Simulation summary

compound & space group & method & remark & enthalpy of mixing ΔH$_{mix}$ from the Fm$\bar{3}$m end members LiF and CsF [meV atom⁻¹] \\
\hline
CsLi$_3$F$_4$ & #221 & PBE & doubtful: the cell and its end members may not have kept one structure & 576.2 \\